DFT results

Within DFT (r2SCAN), a pair of hydrogen and oxygen interstitials in cubic Co (cobalt metal) (Fm$\bar{3}$m) (108-site supercell, 2.52 Å apart, sharing 2 host neighbours, H beside 6 Co, O beside 6 Co) is found to have a change in the relaxation volume on pairing of 0.0 Å³, a largest displacement of a host atom of 0.19 Å, a Bader charge of H of -0.34 e, a shortest H-Co distance of 1.79 Å, a Bader charge of O of -1.17 e and a shortest O-Co distance of 1.93 Å. Within DFT (r2SCAN), the Al-F pair (Al on Ru's site and F off-centre on a vacant Ru site) in Ru (P63/mmc) (96-site supercell, 3.46 Å apart, on lattice sites 3.79 Å apart, sharing 2 host neighbours, F beside 3 Ru) is found to have a change in the relaxation volume on pairing of -0.2 Å³, a largest displacement of a host atom of 0.07 Å, a Bader charge of Al of 1.99 e, a shortest Al-Ru distance of 2.65 Å, a displacement of Al off the lattice site of 0.01 Å and a Bader charge of F of -0.68 e. The Cu_Mo–S_Mo defect pair in cubic Mo (molybdenum) (Im$\bar{3}$m) (108-site supercell, 4.59 Å apart, on lattice sites 4.46 Å apart, sharing 2 host neighbours) was studied in DFT (r2SCAN), where its change in the relaxation volume on pairing equals -0.2 Å³, its largest displacement of a host atom equals 0.06 Å, its Bader charge of Cu equals -0.38 e, its shortest Cu-Mo distance equals 2.74 Å, its displacement of Cu off the lattice site equals 0.02 Å and its Bader charge of S equals -1.04 e. The N_Ni–O_Ni defect pair, with both N and O off-center, in orthorhombic NiSi (nickel monosilicide) (Pnma) (MnP type structure, 96-site supercell, 2.45 Å apart, on lattice sites 2.65 Å apart, sharing 1 host neighbour, N beside 4 Si, O beside 3 Si) was studied in DFT (r2SCAN), where its change in the relaxation volume on pairing equals -3.2 Å³, its largest displacement of a host atom equals 1.14 Å, its Bader charge of N equals -2.38 e, its shortest N-Si distance equals 1.83 Å, its displacement of N off the lattice site equals 1.00 Å and its Bader charge of O equals -1.70 e. The defect pair of ruthenium and off-center oxygen, each replacing one nickel atom, in cubic NiAl (nickel monoaluminide) (Pm$\bar{3}$m) (CsCl type structure, 108-site supercell, 3.37 Å apart, on lattice sites 4.05 Å apart, sharing 3 host neighbours, O beside 4 Al and 1 Ni) was studied in DFT (r2SCAN), where its change in the relaxation volume on pairing equals -0.1 Å³, its largest displacement of a host atom equals 0.29 Å, its Bader charge of Ru equals -3.01 e, its shortest Ru-Al distance equals 2.51 Å, its displacement of Ru off the lattice site equals 0.01 Å and its Bader charge of O equals -1.71 e. Within DFT (r2SCAN), a pair of substitutional vanadium (replacing copper) and interstitial carbon atoms in cubic Cu (copper) (Fm$\bar{3}$m) (108-site supercell, 1.83 Å apart, sharing 4 host neighbours, C beside 5 Cu) is found to have a change in the relaxation volume on pairing of -1.1 Å³, a largest displacement of a host atom of 0.15 Å, a Bader charge of V of 1.15 e, a shortest V-Cu distance of 2.51 Å, a displacement of V off the lattice site of 0.10 Å and a Bader charge of C of -1.10 e. A pair of hydrogen and oxygen interstitials in cubic Nb (niobium metal) (Im$\bar{3}$m) (108-site supercell, 2.59 Å apart, sharing 2 host neighbours, H beside 4 Nb, O beside 6 Nb) was studied in DFT (r2SCAN), where its change in the relaxation volume on pairing equals 0.1 Å³, its largest displacement of a host atom equals 0.40 Å, its Bader charge of H equals -0.67 e, its shortest H-Nb distance equals 1.92 Å, its Bader charge of O equals -1.37 e and its shortest O-Nb distance equals 2.05 Å.